low-density a-InGaZnO4 (ρ = 4.75 g/cm³), O atom (bonded to 2 In and 1 Ga at 1.84 to 2.19 Å), quenched, defect-free, sample ID 4 by LAK on r2SCAN geometries (remark: such values missed their lab check; a learned potential made the glass) => oxygen-17 quadrupolar coupling C_Q 4.77 MHz